First-principles data

At the r2SCAN level, tetragonal La2TiIr3Si4 in P-4m2 shows an average interband ε₂ between 800 and 2500 nm of 31.